DFT results

[r²SCAN] PdAuAl2 (space group P4/mmm, no. 123): unscreened plasma frequency = 7.62 eV, Fermi velocity vF (rms) = 12.7 ×10⁵ m/s, resistivity–mean free path product (ρλ) = 11.1 ×10⁻¹⁶ Ω m², ħω_p,min = 7.41 eV, ωp,max = 7.73 eV, electrical resistivity times electron mean free path (ρ·λ) for transport along the best axis = 10.8 ×10⁻¹⁶ Ω m²
[r²SCAN] Sc4Pt2In (space group P63/mmc, no. 194): unscreened plasma frequency = 2.54 eV, Fermi velocity vF (rms) = 2.72 ×10⁵ m/s, resistivity–mean free path product (ρλ) = 22.3 ×10⁻¹⁶ Ω m², ħω_p,min = 2.21 eV, ωp,max = 3.11 eV, electrical resistivity times electron mean free path (ρ·λ) for transport along the best axis = 15.6 ×10⁻¹⁶ Ω m²
[r²SCAN] ordered Ni3Sn0.25Ge0.75 (space group P4/mmm, no. 123): unscreened plasma frequency = 1.84 eV, Fermi velocity vF (rms) = 1.90 ×10⁵ m/s, resistivity–mean free path product (ρλ) = 33.3 ×10⁻¹⁶ Ω m², ħω_p,min = 1.62 eV, ωp,max = 1.94 eV, electrical resistivity times electron mean free path (ρ·λ) for transport along the best axis = 28.2 ×10⁻¹⁶ Ω m²
[r²SCAN] NbIrIn (space group P-62m, no. 189): unscreened plasma frequency = 3.23 eV, Fermi velocity vF (rms) = 4.15 ×10⁵ m/s, resistivity–mean free path product (ρλ) = 21.0 ×10⁻¹⁶ Ω m², ħω_p,min = 2.33 eV, ωp,max = 4.52 eV, electrical resistivity times electron mean free path (ρ·λ) for transport along the best axis = 10.4 ×10⁻¹⁶ Ω m²